1. Ag2In4Sn (I4mm, No. 107), +2.4% (100) biaxial strain: DFT (PBE) density of states within about 0.2 eV of the Fermi level 0.432 states/eV per atom